DFT results

formula & space group & functional & formation enthalpy [eV per atom] \\
\hline
Li$_{4}$BeF$_{6}$ & P-1, #2 & DFT (r2SCAN) & -3.20 \\